a-InZnO (In:Zn = 1:2), O atom (bonded to 2 In and 2 Zn; 3.86 Å from the defect) at interstitial H (charge +1; as a hydroxyl; nearest metals Zn at 2.4 Å, Zn at 2.4 Å, Zn at 2.5 Å, Zn at 2.6 Å and In at 2.6 Å) by LAK on r2SCAN geometries (remark: such values missed their lab check; a learned potential made the glass) -> ¹⁷O quadrupole coupling C_Q (eQV_zz/h) 2.24 MHz
wurtzite InN (P6$_{3}$mc), Ba on the In site, Δμ$_{i}$ = 0 for all elements, relative to the elemental phases by r2SCAN with HSE06 band edges (remark: an unsure finite-size correction; not converged with the cell's size; not checked against measurements) -> formation energy for E$_{F}$ in the middle of the band gap 1.41 eV, equilibrium charge state for a mid-gap Fermi level 0.00 e
O$_{2}$ adsorption on SH- and H-covered Ge(100)-2×1, one SH and one H per dimer, all SH on the same side of the row, molecular adsorbate, areal density 0.78 nm⁻² by r2SCAN+rVV10 (remark: at best metastable, as a reacted form is lower in r2SCAN+rVV10) -> smallest interatomic distance between non-bonded adsorbate O and surface H atoms 2.78 Å, largest change in O-O bond length on adsorption 0.001 Å
amorphous Ga-Zn oxide (Ga:Zn = 1:5), O atom (neighbours Zn at 1.95 Å (which has 4 O), Zn at 1.97 Å (4 O), Zn at 1.99 Å (4 O), Zn at 2.01 Å (4 O); 2.16 Å from the defect) at an O vacancy (charge +2; the missing O was bonded to 4 Zn; nearest metals Zn at 2.1 Å, Zn at 2.4 Å, Zn at 2.5 Å, Zn at 2.5 Å and Zn at 3.0 Å) by LAK on r2SCAN geometries (remark: such values missed their lab check; a learned potential made the glass) -> ¹⁷O quadrupole coupling C_Q (eQV_zz/h) -1.16 MHz, EFG asymmetry parameter η 0.89
the aqueous oxidation of the Ge-H bond of GeH(SiH3)F-H (a cluster model of SiGe) by H2O2, 3 further explicit waters, etchant at 1 mol/L, an alternative to the lowest path found, one-step oxidation by r2SCAN-D4/SMD//B3LYP-D4 (remark: this method missed its lab check; ωB97M-V's barriers for Ge and SiGe are far above those from measured etch rates) -> Gibbs free energy of activation ΔG‡ at 25 °C for the greatest climb from the reactants or any previously reached minimum 103.5 kJ/mol
cubic Ta (Im$\bar{3}$m), freestanding [110]-oriented nanowire, 1.54 nm in diameter,, 48 atoms per period by RPBE on rescaled r2SCAN geometries (remark: this method missed its lab check on elements' work functions) -> Φ 3.73 eV
cubic CdS (F$\bar{4}$3m), Be on the Cd site by HSE -> nearest-neighbor Be-S distance (charge state +2) 2.10 Å, off-centre displacement of the Be atom at charge +2 0.38 Å
reaction ZrBr* + H* → Zr* + HBr* on Al-terminated D023-ZrAl3(110) by harmonic transition-state theory on optB88-vdW//rev-vdW-DF2 (remark: the same calculation in rev-vdW-DF2 missed its lab check on barriers) -> log10 of the reverse rate constant in s⁻¹ at 300 °C, per site at unit coverages 12.7